Computed values

Q: What does r2SCAN+rVV10 give for La4AsP2N [Cmcm]?
A: The distance to the convex hull is 115 meV/atom, the cohesive energy (E_coh) is 5.63 eV atom⁻¹ and the calculated density is 5.39 g/cm^3.

Task: estimate the DFT-r2SCAN result for the Li-Mg-Pd-In compound Li2MgPd2In2 [R-3m].
Answer: absorption cross section per unit volume of a small sphere in water from 400 to 700 nm 34 μm²/μm³ and absorption cross section per unit volume of a small sphere in water from 700 to 1350 nm 3.8 μm²/μm³

Q: What does r2SCAN shifted to the HSE06 gap give for the lutetium copper oxide Lu2Cu2O5 [Pna21]?
A: The zero-frequency electronic refractive index is 2.01, the clamped-ion dielectric permittivity ε(∞) is 4.05, the n(589 nm) is 2.07, the Δn (long-wavelength limit) is 0.088, the birefringence at a wavelength of 589 nm is 0.107 and the constringence is 25.

Q: What does DFT-r2SCAN give for EuCu2 [Imma]?
A: The average Bader volume of Eu is 19.8 Å³ and the average Bader volume of Cu is 18.7 Å³.